Computed values

We ran harmonic transition-state theory on optB88-vdW//rev-vdW-DF2 on the reaction Ru(cymene)* + O* → Ru* + cyclo[C(CH(CH3)2)CHCHC(CH3)(O)CHCH]* on Ru(10-15) (cymene: p-cymene) (remark: the same calculation in rev-vdW-DF2 missed its lab check on barriers; an adsorbate's ring lies on the surface, and has nearly left its metal; only an estimate, as no saddle converged) and found that its log10 of the forward rate constant in s⁻¹ at 200 °C, per site at unit coverages is -18.5, its log10 of the forward rate constant in s⁻¹ at 300 °C, per site at unit coverages is -13.1 and its log10 of the forward rate constant in s⁻¹ at 400 °C, per site at unit coverages is -9.3.
When those unreacted Si-H bonds that were held in place (9 per cell) around the step SiH3CH3(g) → SiH2CH3* + H* (at two bonded surface atoms (bare Ge and bare Ge)) on otherwise H-passivated (110) surface of Si (lateral cell size 1.3 nm²) is calculated with finite-field PBEsol (remark: not checked against measurements; the product may have lower forms; each bond is taken as a local mode), the ΣI_IR of their stretches (after the step, E ∥ surface normal) is 56 km/mol.
When a Ga atom (bonded to 5 O; 2.92 Å from the defect) at interstitial H (charge -1; as H on metal; nearest metals In at 1.8 Å, Ga at 2.9 Å, Ga at 3.0 Å, Ga at 3.2 Å and Ga at 3.3 Å) in amorphous In-Ga-O with In:Ga = 1:1 is calculated with r2SCAN (remark: such values missed their lab check; a learned potential made the glass; usually not the lowest form at this charge), the C_Q(⁷¹Ga) is 17.2 MHz and the η_Q is 0.55.
When gaseous CdBr2 (name: cadmium dibromide) is calculated with binary-encounter-Bethe (BEB) theory on G0W0 levels//ωB97X-D3(BJ) (remark: this method missed its lab check), the peak electron-impact total ionization cross section (TICS) is 12.8 Å².
We ran harmonic transition-state theory on rev-vdW-DF2 on the reaction Ti(NH2)CpCl3* → Ti(HCl)Cp(NH)Cl2* on N/Ti-terminated TiN(100) (remark: this method missed its lab check on barriers; a bond is so stretched that an adsorbate may be little more than its pieces; no saddle, and the path may rise further) and found that its log10 of the reverse rate constant in s⁻¹ at 300 °C is 6.8.
We ran ωB97M-V//ωB97X-D3(BJ) on the gas-phase dissociative ionization e⁻ + Ti(SiMe3)(OMe)3 → Ti(SiMe3)(OMe)2⁺ (rearranged) + OCH3 + 2 e⁻ (remark: not checked against measurements) and found that its thermochemical threshold E_th(0 K) is 10.30 eV.
We ran r2SCAN on Rh migration by the vacancy mechanism in ZrB2 [P6/mmm] (on Zr's site, paired with a vacancy of Zr) and found that its Bader charge on Rh at the saddle point is -0.32 e, its transition-state rhodium magnetic moment is 0 μ_B, its relaxation volume at the saddle point is 0.5 Å3, its closest Rh-B contact in the saddle-point configuration is 2.25 Å and its closest Rh-Zr contact in the saddle-point configuration is 2.65 Å.
When the second transition state in the aqueous cleavage of the Si-Si bond of SiF3-SiH3 (a cluster model of silicon) by water (helped by NH3) (3 further explicit waters, etchant at 1 mol/L, associative path; at this point: Si-Si breaks) is calculated with B3LYP-D4/C-PCM, the Si(central)–Si(leaving) bond length is 3.353 Å and the magnitude of the imaginary vibrational frequency is 119 1/cm.